First-principles data

| Crystal | Space group | Case | Theory | Result |
|---|---|---|---|---|
| alpha-Al2O3 | R-3c | Ca on Al's site next to Y on Al's site, charge 0, spin 1/2, about C1 symmetry, nucleus: Al with 6 O at 1.84 to 1.98 Å, 1.98 Å from the atom with the most spin | r2SCAN on HSE06 geometries | ²⁷Al C_Q 5.68 MHz; ∫(ρ↑ − ρ↓) dV over the atom's Voronoi cell -0.001 electrons |
| aluminum nitride (AlN) | - | pair made of a Ge substitutional on Al and a Zr substitutional on Al, charge -1, spin 1/2, about Cs symmetry, nucleus: Al with 4 N at 1.88 to 1.90 Å, 5.3 Å from the atom with the most spin, mean of 2 alike | DFT-HSE06 | ²⁷Al C_Q 1.58 MHz; EFG asymmetry (V_xx − V_yy)/V_zz 0.48; ∫(ρ↑ − ρ↓) dV over the atom's Voronoi cell 0.003 electrons; s contribution to the site's PAW-sphere spin magnetisation 0.001 electrons; integrated p spin density inside the atomic PAW sphere 0.001 electrons |
| carbon (C) | Fd-3m | pair made of Al on a lattice site and Al on a lattice site, charge +1, spin 1/2, about Cs symmetry, nucleus: Al with 9 C at 1.78 to 2.13 Å and 1 Al at 2.19 Å, part of the defect, 3.56 Å from the atom with the most spin | r2SCAN on HSE06 geometries | ²⁷Al C_Q 8.79 MHz; ∫(ρ↑ − ρ↓) dV over the atom's Voronoi cell 0.004 electrons |